Computed values

crystal  symmetry  functional  result
tetragonal Y2ZnGa  P4/mmm, #123  r2SCAN meta-GGA  Y 4d projected DOS at the Fermi level (states/eV per Y atom) 1.06; Zn 3d projected DOS at the Fermi level (states/eV per Zn atom) 0.018; Ga 4s projected DOS at the Fermi level (states/eV per Ga atom) 0.024; Ga 4p projected DOS at the Fermi level (states/eV per Ga atom) 0.27
tetragonal TaCu2Au3  P4/mmm, #123  r2SCAN meta-GGA  average partial charge on tantalum by Bader partitioning 1.17 e; average partial charge on copper by Bader partitioning 0.33 e; average partial charge on gold by Bader partitioning -0.61 e